With HSE03, we obtain for Mg4Pd5Au(110) surface (space group P4/mmm) (6.8 Å thick film) (remark: doubtful: it includes the strain energy of another functional's geometry) a surface energy of 1.08 J/m2. Calculations on RhNi(100) surface (space group I4_1/amd) (3.6 Å thick film) with HSE06 (remark: doubtful: it includes the strain energy of another functional's geometry) yield a surface energy of 1.35 J/m2. With mBEEF, we obtain for Au3In2Bi2(110) surface (space group C2/m) (8.1 Å thick film) (remark: doubtful: it includes the strain energy of another functional's geometry) a surface energy of 0.41 J/m2. With GGA-PBEsol, we obtain for the (101) surface of Sr5O4 (space group I4/m) (8.8 Å film) a surface energy of 0.57 J/m2. Calculations on Ti2NbSb(110) surface (space group P4/mmm) (7.3 Å thick film) with r²SCAN yield a surface energy of 1.46 J/m2. Calculations on the (10-11) surface of Ag5Cu4 (space group P-3m1) (9.5 Å film) with GAM (remark: doubtful: it includes the strain energy of another functional's geometry) yield a surface energy of 0.78 J/m2. Calculations on HfZrCN(100) surface (space group I-4m2) (11.5 Å thick film) with GGA-PBEsol yield a surface energy of 1.72 J/m2. With r²SCAN, we obtain for the (100) surface of Cs2PbF2Cl2 (space group I4/mmm) (7.3 Å film) a surface energy of 0.23 J/m2.